DFT results

Q: What does r2SCAN meta-GGA give for nitrogen segregated at the Cu(111)∥Ru(0001) coincidence interface (minimum-energy site, one solute / 0.72 nm², 13:12 surface supercell match, θ = 16.1°, Ru strains -2.7% and -2.7%) (remark: an idealized interface, with no sites tried inside the Ru)?
A: The shortest N-Ru distance from the solute is 1.95 Å, the shortest N-Cu distance from the solute is 1.97 Å, the Bader charge of the N solute is -1.11 e and the Voronoi volume of the N solute is 8.4 Å³.

Q: What does r2SCAN meta-GGA give for N solute at the (10-13)[1-210] symmetrical tilt grain boundary in hcp Ru (most stable site, solute coverage of 1 atom per 0.67 nm²)?
A: The shortest N-Ru distance from the solute is 1.92 Å, the Bader charge of the N solute is -1.05 e and the Voronoi volume of the N solute is 9.0 Å³.